Calculated properties

## F5HgRu in C2/c
r²SCAN+rVV10 results
magnetic moment per atom: 0.0 μ_B/atom

## Ge4MnNiY2 in Amm2
r2SCAN results
magnetic moment per atom: 0.0 μ_B/atom